First-principles data

Within r2SCAN meta-GGA, a Zn atom (bonded to 4 O; 3.56 Å from the defect) at an O vacancy holding two H (charge 0; as two H on metals; the missing O was bonded to 2 In and 1 Zn; nearest metals Zn at 1.9 Å, In at 2.2 Å, In at 2.4 Å, Zn at 3.2 Å and In at 3.4 Å) in amorphous In-Zn oxide (In:Zn = 5:1) (remark: not checked against measurements; a learned potential made the glass; the structure isn't a minimum in HSE06; with the core hole its sign may differ) is found to have a Zn 1s XPS binding energy shift (initial-state approximation) referenced to the mean of all Zn sites in the defect-free film of -0.24 eV and a change in the atom's initial-state Zn 1s binding energy on introducing the defect of -0.08 eV.
A N substitutional on O neighboring an O-site vacancy (N_O–V_O) in A-La2O3 (charge 0, at a 4-fold site of O and a 6-fold site of O, Cs symmetry) was studied in PBEsol at r2SCAN's lattice, where its mean separation of the defect's nitrogen atom from 3 neighbouring lanthanum atoms equals 2.343 angstrom.
Within r2SCAN meta-GGA, Be diffusing by the vacancy mechanism in hexagonal Ti in P63/mmc (replacing titanium, with a titanium-site vacancy as its partner) is found to have a μ(Be) in the lowest-energy state of 0.02 μ_B, a relaxation volume in the lowest-energy state of -14.0 Å3 and a closest Be-Ti contact in the lowest-energy structure of 2.72 angstrom.
Within LAK on r2SCAN geometries, InAs (space group F-43m) doped with Sn to 1.1×10²¹ cm⁻³ (6.25% substitution of As) (neutral dopants in a periodic supercell, lattice constants fixed at the undoped r2SCAN+rVV10 values, without SOC) (remark: not checked against measurements) is found to have a distance of the Fermi level below the top of the valence band when as many holes are added to the undoped host's rigid bands of 0.273 eV and a Fermi-level DOS of the undoped crystal in the rigid-band approximation (RBA) at the same hole density p of 6.5e+21 per eV per cm³.
Within rev-vdW-DF2, the reaction Ru(chd)(CO)3* → Ru(CO)3* + chd* on Ru(10-15) precovered with 5.9 O per nm² (1.69 nm² cell, chd: 1,3-cyclohexadiene) (remark: the barrier may be far too high, as the path may not begin at the reactant's lowest pose; the layer rearranges into a higher form than its reference, and a lower one may exist; the search may have missed a lower arrangement of the layer; DFT didn't follow the whole path) is found to have a Ru-C bond length in the transition state (breaking bond) of 3.30 angstrom, a rigid-slab imaginary frequency at the first-order saddle point, given as a positive number of 73 cm-1, a Bader charge on the adsorbate in the transition state (net) of -1.08 e and a change in forward activation energy on including zero-point energy of -0.12 eV.
Within r2SCAN+rVV10, the reaction Ca-O + H2 → Ca-H + H-O of one molecule with one Ca-O bond in CaMgSi2O6 (amorphous) (typical site, 2.33 Å Ca–O bond between the attacked Ca (bonded to 8 O) and the leaving O (bonded to 1 Si, 1 Mg and 2 Ca, at 84°, 91° and 140° to the bond)) (remark: a learned potential made the glass) is found to have a ZPE correction to the energy of the reactant complex (relative to the isolated molecule and pristine glass) of 0.20 eV.
A substitutional B dopant neighboring a substitutional S dopant (B_C–S_C) in cubic C in Fd-3m (lowest-energy structure taken separately for each charge) was studied in r2SCAN meta-GGA, where its minimum principal component of the elastic dipole tensor for q = 0 (positive = expansive) equals 21.1 eV, its intermediate eigenvalue of the elastic dipole tensor in charge state 0 (positive for lattice expansion) equals 27.5 eV and its largest principal value of the elastic dipole tensor in charge state 0 (positive for lattice expansion) equals 32.9 eV.
Within r2SCAN meta-GGA, an O atom (bonded to 2 Ga and 1 Zn at 1.82 to 1.96 Å) in amorphous Ga-Zn-O with Ga:Zn = 1:1 (defect-free, melt-quenched sample 3) (remark: such values missed their lab check; a learned potential made the glass) is found to have a C_Q(¹⁷O) of 4.53 MHz and a quadrupolar asymmetry parameter η_Q of 0.41.
The reaction Al(NH2)* + 2 F* → AlF2(NH2)(g) at the added Al atom (originally bonded to 5 F) on α-AlF3(01-12) with one extra AlF3 formula unit (1.92 nm² supercell) was studied in r2SCAN+rVV10 (remark: not checked against measurements), where its energy to desorb the etch product equals 4.00 eV.
Within rev-vdW-DF2//r2SCAN+rVV10, the ligand transfer Cl* + Sn(acac)2 → acac* + SnCl(acac), which hands acac to a top Ni atom (originally bonded to 5 Cl) on (10-14) surface of NiCl2 (1.44 nm² supercell) (remark: not checked against measurements; crowded by its periodic images) is found to have an adsorption energy before reaction (negative if bound) of -1.34 eV.
Within ωB97M-V/C-PCM//B3LYP-D4, Ge-Ge bond breaking in Ge(OH)-Ge by OH⁻ in water, corner site, ten-atom Ge cage with H termination, (111)-face cluster model (explicit solvation by 3 extra waters, 1 molar etchant, direct channel, not via an adduct) (remark: this method missed its lab check) is found to have a Gibbs free energy of association of the separated reactants into the reactant complex at 25 °C of 9.9 kJ/mol, a ΔG(INT) relative to isolated reactants (bond cleaved, new group on central atom, T = 25 °C) of 37.4 kJ/mol, a Gibbs free energy of the second transition state (H transfer) relative to the separated reactants at 25 °C of 80.5 kJ/mol and a relative Gibbs energy of the post-reaction complex (25 °C, separated reactants as zero) of 34.9 kJ/mol.
hexagonal IrAl3 in P63/mmc (Na3As structure, sheared on the (11-20) plane in the [1-100] direction, all other stresses zero) was studied in r2SCAN meta-GGA, where its Ir-Al bond length (most elongated bond of this type) under a shear strain of 0% equals 2.793 angstrom, its Ir-Al bond length (most elongated bond of this type) under a shear strain of 1.4% equals 2.819 angstrom, its Ir-Al bond length (most elongated bond of this type) under a shear strain of 3.5% equals 2.861 angstrom, its Ir-Al bond length (most elongated bond of this type) under a shear strain of 7% equals 2.951 angstrom, its Ir-Al bond length (most elongated bond of this type) under a shear strain of 10.5% equals 3.071 angstrom and its Ir-Al bond length (most elongated bond of this type) under a shear strain of 14% equals 3.181 angstrom.
Within DD-r2SCAN, a vanadium substitutional on Si neighboring interstitial H in 4H-SiC in P63mc (quasi-cubic Si site, spin moment 0 μB in charge state +2 and 1 μB in charge state +1) (remark: such barriers missed their lab check, and real ones can be far lower) is found to have a hole capture barrier E_b (classical, CCD, initial charge state q = +1) of 0.03 eV and an E_b (Marcus), hole capture, q = +1 of 0.04 eV.
An oxygen divacancy (V_O–V_O) in monoclinic InGaZnO4 in P2/m (Ga and Zn ordered in rows, charge +1, spin 1/2, on the O site with 3 In and 1 Zn at a mean 2.12 Å and the O site with 3 In and 1 Zn at a mean 2.12 Å, about C2h symmetry, nucleus: In with 4 O at 2.17 to 2.26 Å, 3.3 Å from the atom with the most spin, mean of 2 alike) was studied in HSE06 hybrid DFT (remark: this charge is never the stable one; the isotropic part lacks core polarization), where its indium-115 isotropic HFC constant equals -318 MHz and its ¹¹⁵In dipolar hyperfine coupling T (A∥ = A_iso + 2T) equals 30.6 MHz.
the reaction Ru(Me-amd)2(CO)2* → Ru(Me-amd)(CO)2* + Me-amd* on Ru/Si-terminated CsCl-type RuSi(110) (Me-amd: N,N'-dimethylacetamidinate) was studied in harmonic transition-state theory on r2SCAN+rVV10//rev-vdW-DF2 (remark: the same calculation in rev-vdW-DF2 missed its lab check on barriers; the path may rise further; only an estimate, as no saddle converged), where its log10 of the rate constant of the forward reaction in s⁻¹ at 200 °C equals 8.8, its log10 of the rate constant of the forward reaction in s⁻¹ at 300 °C equals 9.3, its log10 of the rate constant of the forward reaction in s⁻¹ at 400 °C equals 9.7, its log10 k_b (s⁻¹ per site, unit coverages) at 300 °C equals -14.1 and its log10 of the reactive uptake coefficient per gas-surface collision at T = 300 °C equals -0.3.
A Zn atom (bonded to 4 O; 3.72 Å from the defect) at an O vacancy holding two H (charge +2; as one H on metal and a hydroxyl; the missing O was bonded to 3 In and 1 Zn; nearest metals In at 2.0 Å, Zn at 2.3 Å, In at 2.4 Å, In at 2.8 Å and Zn at 2.8 Å) in amorphous mixed oxide of indium, gallium and zinc in the atomic proportions 2:1:3 was studied in HSE06 on r2SCAN geometries (remark: such values missed their lab check; a learned potential made the glass), where its zinc-67 quadrupolar coupling C_Q equals 43.5 MHz.
Within rev-vdW-DF2//r2SCAN+rVV10, the removal of one surface atom as NH3(g) on β-Si3N4(10-10) with 4.5 NH2 and 4.5 NH per nm², after adsorbing 3.0 HF per nm² (1.32 nm² cell) (remark: not checked against measurements; an upper bound) is found to have an E_rem, lowest value among the sites found, any ligands sourced from the surface of 0.40 eV.
Within r2SCAN-D4/SMD//B3LYP-D4, the aqueous reaction with reactants SiHF2(SiH3) and HOCl and products HCl and SiF2(OH)(SiH3) (undissociated solutes at 1 mol L⁻¹ in pure water, no explicit solvent molecules) (remark: checked against only a few measurements) is found to have a reaction Gibbs energy Δ_rG at 25 °C of -370.4 kJ/mol.
the aqueous cleavage of the Si-O bond of SiF3-OSiH3 (a cluster model of SiO2) by acid hydrolysis with H3O⁺ (2 further explicit waters, etchant at 1 mol/L, associative path) was studied in LC-ωPBE-D3(BJ)/SMD//B3LYP-D4 (remark: this method missed its lab check; probably too high, as the hydronium must stay beside the bond), where its Gibbs free energy of association of the separated reactants into the reactant complex at 25 °C equals 30.5 kJ/mol, its G_rel of the 1st intermediate (adduct, T = 25 °C, referenced to separated reactants) equals 58.4 kJ/mol, its ΔG(TS2, 2 H transfers) vs. separated reactants at 25 °C equals 65.0 kJ/mol, its second-intermediate free energy referenced to the free reactants (adduct, 25 °C) equals 64.0 kJ/mol and its relative Gibbs energy of the post-reaction complex (25 °C, separated reactants as zero) equals 51.9 kJ/mol.
A Sc substitutional on Hf neighboring a W substitutional on Hf (Sc_Hf–W_Hf) in monoclinic HfO2 in P21/c (charge -1, spin 1, about C1 symmetry, nucleus: O with 3 Hf at 2.13 to 2.26 Å and 1 W at 2.16 Å, 2.16 Å from the atom with the most spin) was studied in r2SCAN on HSE06 geometries (remark: in a test radical the isotropic part was over 25% off the all-electron value), where its ¹⁷O isotropic hyperfine coupling constant equals -3.19 MHz and its anisotropic part b of the ¹⁷O hyperfine interaction (A∥ = a_iso + 2b) equals -2.41 MHz.
Within r2SCAN+rVV10//rev-vdW-DF2, Rh(cyclo[C(CHCH3)CHCHCHCH])(chd) at Rh(100) (chd: 1,3-cyclohexadiene) (remark: the same calculation in rev-vdW-DF2 missed its lab check; a bond is so stretched that an adsorbate may be little more than its pieces; an adsorbate's ring lies on the surface, and has nearly left its metal) is found to have a formation energy relative to Rh(s), CH4(g) and H2(g) of 10.12 eV.
Within r2SCAN with half a core hole, an O atom (neighbours Ga at 1.84 Å (which has 4 O), Ga at 1.86 Å (4 O), Zn at 2.01 Å (5 O)) in amorphous mixed oxide of indium, gallium and zinc in the atomic proportions 2:3:1 (no defects, quench #3, broadening = 1 eV, energy calibrated to expt. ZnO peak) (remark: such values missed their lab check; a learned potential made the glass) is found to have an oxygen K-edge XAS onset (0.25 Mb cross-section threshold) of 532.54 eV, an O K-edge XAS centroid (528–548 eV) of 539.28 eV, an O K-edge XAS peak position (1st of 2 peaks) of 535.1 eV and an energy position of oxygen K-edge XANES peak 2 of 2 of 538.5 eV.
Within HSE06 hybrid DFT, an O vacancy with added N near the interface of amorphous SiO2 on amorphous InGaZnO4 (0.3 Å into the amorphous SiO2 from interface 1) (remark: one site in one model; a metastable level; the passivant doesn't stay bonded at the defect; the defect moves or rebonds away from this site; a nearby site is lower; a lower state of another sort isn't counted; includes a wider rearrangement of the stack; an unsure charge correction; its depth differs with its charge; this method missed its lab check) is found to have a +5/+4 trap level above the valence band edge of amorphous InGaZnO4 of 2.29 eV.
Within r2SCAN on HSE06 geometries, an Ir substitutional on Ti (Ir_Ti) in tetragonal SrTiO3 (charge +1, spin 1, about C1 symmetry, nucleus: O with 1 Ti at 1.94 Å, 1 Ir at 1.98 Å and 2 Sr at 2.72 to 2.74 Å, 1.98 Å from the atom with the most spin) (remark: some of the distortion may be the host's own; in a test radical the isotropic part was over 25% off the all-electron value) is found to have a ¹⁷O isotropic hyperfine coupling constant of -2.44 MHz and an anisotropic part b of the ¹⁷O hyperfine interaction (A∥ = a_iso + 2b) of -3.74 MHz.
the aqueous reaction with reactants HOCl and SiH3(GeH3) and products HCl and GeH2(OH)(SiH3) (undissociated solutes at 1 mol L⁻¹ in pure water, no explicit solvent molecules) was studied in LC-ωPBE-D3(BJ)/SMD//B3LYP-D4 (remark: checked against only a few measurements), where its reaction Gibbs energy Δ_rG at 25 °C equals -271.1 kJ/mol.
The reaction In(CH3)2* → InCH3* + CH3* (decomposition of an adsorbed fragment; the group's CH3 moves to a surface In atom that is three or more bonds from its site, and its In atom bonds to a surface N atom that is two bonds from its site) at two bonded surface atoms (In-H and N-In(CH3)2) on otherwise clean (10-10)-oriented InN surface (1.61 nm² supercell) was studied in r2SCAN+rVV10 (remark: the surface rearranged as it relaxed), where its product-state bond length of the newly formed C–In bond equals 2.18 angstrom and its product-state bond length of the newly formed In–N bond equals 2.17 angstrom.
Within HSE06 on r2SCAN geometries, an O atom (bonded to 2 In, 1 Ga and 1 Zn; to 2 In and 1 Ga without the defect; 3.84 Å from the defect) at an O vacancy (charge 0; the missing O was bonded to 1 In, 1 Ga and 2 Zn; nearest metals Ga at 1.7 Å, Zn at 2.0 Å, In at 2.4 Å, Zn at 2.5 Å and Ga at 3.2 Å) in amorphous mixed oxide of indium, gallium and zinc in the atomic proportions 3:2:1 (remark: such values missed their lab check; a learned potential made the glass) is found to have a C_Q(¹⁷O) of -1.99 MHz.
An O atom (bonded to 1 O at 1.45 Å and 2 Al at 1.93 to 1.99 Å; 2.8 Å from the defect's centre; 2.2 Å into the amorphous Al2O3 from the interface) at interstitial O (charge 0; 1.4 Å into the amorphous Al2O3 from the interface) in a stack of amorphous Al2O3 film on amorphous InGaZn4O7 was studied in HSE06 ΔSCF (remark: atoms' shifts narrowly missed their lab check; one small model of the interface; includes a wider rearrangement of the stack; atoms move off their sites), where its O 1s CLS vs. the same atom with the defect absent equals 2.57 eV.
the Pt(111)/wz-AlN(0001)/Pt(111) heterostructure under short-circuit conditions (8 cation planes thick, fcc Pt strained to fit the film, single domain, with 1/3 O added for each outermost cation at its top interface, polarized toward the top interface) was studied in r2SCAN+rVV10 (remark: not checked against measurements; an electrode reconstructed; an interface reacted), where its out-of-plane electric field E_film (negative if opposed to the polarization P) equals -7.5 MV/cm.
*NH3 → *NH2 + *H on Mo(321) predosed with bromine to 7.2 atoms nm⁻² (supercell area of 1.11 nm²) was studied in harmonic transition-state theory on optB88-vdW//rev-vdW-DF2 (remark: the same calculation in rev-vdW-DF2 missed its lab check on clean surfaces' barriers; any barrier to entering the layer is left out), where its log10(s_r) at 300 °C, with s_r the reactive sticking coefficient without blocking by the layer equals -1.7.
Within HSE06 on r2SCAN geometries, an In atom (neighbours O at 2.09, 2.13, 2.14 and 2.19 Å; H at 1.95 Å; nearest metal In at 3.15 Å; 1.95 Å from the defect) at an O vacancy holding two H (charge +2; as one H on metal and a hydroxyl; the missing O was bonded to 3 In and 1 Zn; nearest metals In at 2.1 Å, In at 2.3 Å, Zn at 2.3 Å, In at 2.6 Å and Ga at 3.3 Å) in amorphous mixed oxide of indium, gallium and zinc in the atomic proportions 4:1:1 (remark: such values missed their lab check, which had only other elements; a learned potential made the glass) is found to have a ¹¹⁵In C_Q of 299 MHz and a quadrupolar asymmetry parameter η_Q of 0.44.
Within rev-vdW-DF2, N2H4* → 2 NH2* over iridium(211) bearing 1.6 (EtCp) per nm² (supercell area of 1.82 nm²) (remark: not checked against measurements) is found to have an energy change of the surface reaction, each species adsorbed on its own of -2.48 eV.